First-principles data

| Formula | Method | Remark | Result |
|---|---|---|---|
| IrO2(101) on top of BaPdS2(010) | r²SCAN+rVV10 | this method failed a lab check: work of separation | work of separation 0.904 J/m² |
| In(001) on top of Pt2Si3(10-10), coincidence cell 3 | r²SCAN+rVV10 | - | work of separation 1.47 J/m²; shortest distance across 2.61 Å; contact potential -0.916 eV |
| SrMoO4(001) on top of BaTe(100) | r²SCAN+rVV10 | - | work of separation 0.431 J/m²; shortest distance across 2.79 Å; interface dipole -0.256 eV |
| hexagonal C(0001) on top of Ag2ZnSnS4(110) | r²SCAN+rVV10 | this method failed a lab check: work of separation | work of separation 0.205 J/m² |
| RbH(110) on top of Sb2Te3(0001) | r²SCAN+rVV10 | - | work of separation 0.217 J/m²; shortest distance across 3.36 Å; interface dipole -1.14 eV |
| P63/mmc VP(10-10) on R-3m Bi2Te3(0001) | r²SCAN+rVV10 | this method failed a lab check: work of separation | work of separation 0.461 J/m² |
| P-4m2 AlGaAs2(100) [zincblende (110)] on Pnma Sb2Se3(100) | r²SCAN+rVV10 | - | work of separation 0.809 J/m²; shortest distance across 2.44 Å; interface dipole 0.149 eV |
| rhombohedral LaAlO3(0001) on top of Sr2Ge(100) | r²SCAN+rVV10 | - | work of separation 1.11 J/m²; shortest distance across 2.49 Å; interface dipole -0.381 eV |